DFT results

r2SCAN meta-GGA predicts that an In atom (bonded to 4 O; to 5 O without the defect; 2.52 Å from the defect) at an O vacancy holding one H (charge -1; as H on metal; the missing O was bonded to 4 In; nearest metals In at 2.0 Å, In at 2.5 Å, In at 2.5 Å, Ga at 2.7 Å and In at 3.2 Å) in amorphous In-Ga-Zn oxide (In:Ga:Zn = 10:1:1) (remark: not checked against measurements; a learned potential made the glass; it may ionize in a larger cell; metals trap two of the electrons, and in HSE06 such forms are almost never as stable as charge +1; includes a lasting rearrangement of the glass; without the cell's charged background, about 0.2 eV higher per unit of positive charge; with the core hole its sign may differ) has an initial-state In 1s binding-energy shift (relative to its element's mean in the defect-free film) of 0.53 eV and an initial-state In 1s binding-energy shift (relative to the same atom without the defect) of 0.10 eV.

BEEF-vdW on rev-vdW-DF2 geometries gives an ordered monolayer of the amine C8H19N (R-NH2 → RNH2*, R = octyl) on unmodified tantalum (110) (1-molecule cell, 4.35 molecules/nm²) (remark: this kind of calculation missed its lab check; such changes were mostly too negative) a change in work function on coating of -2.79 eV.

HSE06 on r2SCAN geometries gives a Ga atom (with a share of the trapped electrons; neighbours O at 1.85, 1.94, 2.00 and 2.08 Å; nearest metal In at 2.89 Å; 1.77 Å from the defect) at an O vacancy (charge 0; the missing O was bonded to 2 In, 1 Ga and 1 Zn; nearest metals In at 1.7 Å, Ga at 1.8 Å, Zn at 2.2 Å, In at 2.4 Å and In at 3.4 Å) in a-In–Ga–Zn–O with cation ratio In:Ga:Zn = 3:2:1 (remark: such values missed their lab check; a learned potential made the glass) a quadrupole coupling C_Q of ⁷¹Ga of -15.9 MHz and a field-gradient asymmetry η of 0.51.

harmonic transition-state theory on r2SCAN+rVV10//rev-vdW-DF2 predicts that the reaction Rh(C2H4)2(acac)* → Rh(CH3C(O)CHC(CH2)O)(C2H4)2* + H* on Rh(211) precovered with 5.6 CH3 per nm² (1.78 nm² cell, acac: acetylacetonate) (remark: the same calculation in rev-vdW-DF2 missed its lab check on clean surfaces' barriers; the slab's lower magnetic state isn't used; may be too fast, as any rise to the separated fragments isn't counted) has a log10 of the forward rate constant in s⁻¹ (200 °C) of 7.7, a log10 of the forward rate constant in s⁻¹ (300 °C) of 8.5, a log10 of the forward rate constant in s⁻¹ (400 °C) of 9.1 and a log10 of the reaction probability per collision from the gas (300 °C, if the layer doesn't block it) of 0.0.

ωB97M-V/SMD//B3LYP-D4 gives the intermediate in the aqueous oxidation of the Si-H bond of Si(SiH3)2F-H (a cluster model of silicon) by H2O2 with HCl (3 further explicit waters, etchant at 1 mol/L, its parts already together, multistep oxidation; at this point: adduct) a Si-H Wiberg bond order (bond to the leaving group) of 0.89, an intrinsic atomic orbital charge on the central Si of 0.75 e, an intrinsic atomic orbital charge on the leaving H of -0.17 e and a Si-O Wiberg bond order (new bond) of 0.38.

r2SCAN meta-GGA gives an unsupported (0001) film with a thickness of 2.99 nm, made of Al3Cu2 [P-3m1, No. 164] (30 atomic layers thick, Al surface and Cu subsurface layers 0.95 Å apart on each side before relaxation, [11-20] transport at 300 K, resolved by projection onto atom-centered spheres) (remark: magnetic here, unlike the bulk, perhaps spuriously; another spin state competes) a share of the ballistic conductance (layer 13 from the top, Al) of 1.7 %, a share of the ballistic conductance (layer 14 from the top, Cu) of 4.7 % and a share of the ballistic conductance (layer 15 from the top, Al) of 1.8 %.

LAK on r2SCAN geometries predicts that an O atom (bonded to 1 Ga and 2 Zn; to 2 Ga and 1 Zn without the defect; 3.77 Å from the defect) at interstitial H (charge -1; as a hydroxyl; nearest metals Zn at 2.2 Å, Zn at 2.4 Å, Zn at 2.4 Å, Zn at 2.5 Å and Zn at 2.6 Å) in non-crystalline Ga-Zn oxide of metal composition Ga:Zn = 1:2 (remark: such values missed their lab check; a learned potential made the glass; metals trap two of the electrons, and in HSE06 such forms are almost never as stable as charge +1; includes a lasting rearrangement of the glass; the sign means little, as η is near 1) has a quadrupole coupling C_Q of ¹⁷O of -3.98 MHz.

r2SCAN ΔSCF on r2SCAN+rVV10 geometries gives a surface Ti atom (bonded to 5 O, and to Cl of the adsorbate; 1.3 Å below the adsorbate-free surface's top heavy atom; one of 2 alike) beside the adsorbed product of the step Si2Cl6 → SiCl3* + SiCl3* (SiCl3 = trichlorosilyl) on bare rutile-phase TiO2 (110) substrate (0.87 nm⁻² coverage) (remark: its lab check passed, but had no case like this; the product may have lower forms; less sure, as electrons probably drifted into a level that the hole pulls down; less sure for a transition metal in a compound) a core-level Ti 2p3/2 binding-energy shift (relative to the substrate's own line) of -0.15 eV and a final-state (screening) part of the Ti 2p3/2 shift (relative to the substrate's own line) of -0.25 eV.

HSE06 ΔSCF on r2SCAN geometries gives an In atom (with a share of the trapped electrons; neighbours O at 2.10, 2.13, 2.17 and 2.18 Å; nearest metal In at 2.91 Å; 2.94 Å from the defect) at interstitial H (charge -1; as a hydroxyl; nearest metals Zn at 2.5 Å, Zn at 2.6 Å, Zn at 2.7 Å, Zn at 2.8 Å and Zn at 2.9 Å) in non-crystalline In-Zn oxide of metal composition In:Zn = 1:2 (remark: not checked against measurements; a learned potential made the glass; it may ionize in a larger cell; metals trap two of the electrons, and in HSE06 such forms are almost never as stable as charge +1; includes a lasting rearrangement of the glass; without the cell's charged background, about 0.2 eV higher per unit of positive charge) a core-level In 3d binding-energy shift (relative to its element's mean in the defect-free film) of -0.47 eV.

r2SCAN+rVV10 predicts that a shorted capacitor of polar (Pca21) Hf0.5Zr0.5O2 (001) between RuAl(110) electrodes (8 cation planes thick, ordered alloy, CsCl-type RuAl strained to fit the film, abrupt single-domain model, polarization counted from cubic fluorite, with 1 O removed for each outermost cation at its top interface, polarized away from the top interface, planes counted from the interface that the polarization points away from) (remark: not checked against measurements) has a mean cation Bader charge in cation plane 1 of 2.22 e, a mean cation Bader charge in cation plane 2 of 2.66 e, a mean cation Bader charge in cation plane 3 of 2.67 e, a mean cation Bader charge in cation plane 4 of 2.67 e, a mean cation Bader charge in cation plane 5 of 2.67 e and a mean cation Bader charge in cation plane 6 of 2.67 e.

r2SCAN on r2SCAN+rVV10 geometries gives a surface O atom (bonded to 2 Hf, and to O of the adsorbate; 2.3 Å below the adsorbate-free surface's top heavy atom) beside adsorbed atomic O on amorphous HfO2 bearing 6.7 fluorine atoms per square nanometer (0.84 nm⁻² coverage) (remark: one small patch, and a learned potential made the glass; the surface is metastable, as it has a lower form; a bond of the surface opens; less sure, as electrons probably drifted into a level that the hole pulls down) a Bader charge of O (with the core hole, counting its charge) of -0.37 e.

HSE06 hybrid DFT predicts that Ti on B's site in cubic BAs [F-43m] (in its lowest form at each charge) (remark: not checked against measurements) has a change in formation energy at a hydrostatic volume change of -1.5% (charge -1, Fermi level at the valence band top) of 286 meV, a change in formation energy at a hydrostatic volume change of +1.5% (charge -1, Fermi level at the valence band top) of -280 meV, a change in formation energy at -2% biaxial strain in the (001) plane in the most favourable orientation (charge -1, Fermi level at the valence band top) of 441 meV, a change in formation energy at +2% biaxial strain in the (001) plane in the most favourable orientation (charge -1, Fermi level at the valence band top) of -784 meV, a change in formation energy at -1% strain under uniaxial stress along [110] in the most favourable orientation (charge -1, Fermi level at the valence band top) of 65 meV and a change in formation energy at +1% strain under uniaxial stress along [110] in the most favourable orientation (charge -1, Fermi level at the valence band top) of -193 meV.